DFT results

* Co3Ga2V(1 1 0) slab [P4/mmm], 3.8 Å film: r²SCAN (remark: doubtful) net magnetic moment 0.5 μB/atom